| Formula | Case | Theory | Remark | Stable charge state at the VBM of GaN [e] | Thermodynamically stable charge state at E_F = E_CBM in GaN [e] |
|---|---|---|---|---|---|
| interstitial oxygen near the interfaces of SiO2 with the two polar faces of GaN | 5.1 Å into the GaN from interface 2, the N face, (000-1), of GaN against SiO2, bonded to 4 Ga at charge +2, bonded to 3 Ga at charge -2 | r2SCAN | one site in one model; shallow levels aren't counted; includes a wider rearrangement of the stack; the defect moves or rebonds away from this site | 2 | -2 |